Calculations on the O-H pair (O(N)–H(i)) in orthorhombic Si2N2O (space group #36) (charge +1, spin 1/2, about C1 symmetry, nucleus: O with 2 Si at 1.61 to 1.62 Å, 2.42 Å from the atom with the most spin) with HSE06 hybrid DFT (remark: this charge is never the stable one) yield a p-orbital spin population in the atom's PAW sphere of 0.016 electrons.
With HSE06 hybrid DFT, we obtain for interstitial N in 4H-SiC (space group P63mc) (4H polytype, charge +2, spin 1/2, about Cs symmetry, nucleus: N with 1 C at 1.27 Å and 2 Si at 1.84 Å, part of the defect and with the most spin) a p-orbital spin population in the atom's PAW sphere of 0.338 electrons.
With HSE06 hybrid DFT, we obtain for Si on Hf's site in monoclinic HfO2 (space group P21/c) (charge -1, spin 1/2, about C1 symmetry, nucleus: O with 1 Si at 1.70 Å and 2 Hf at 2.13 Å, 1.7 Å from the atom with the most spin) a p-orbital spin population in the atom's PAW sphere of 0.034 electrons.
Calculations on the As-As pair (AsSi–AsSi) in α-quartz SiO2 (space group #154) (charge +1, spin 1/2, about C1 symmetry, nucleus: O with 1 Si at 1.64 Å and 1 As at 1.72 Å, 1.72 Å from the atom with the most spin) with HSE06 hybrid DFT (remark: this charge is never the stable one) yield a p-orbital spin population in the atom's PAW sphere of 0.035 electrons.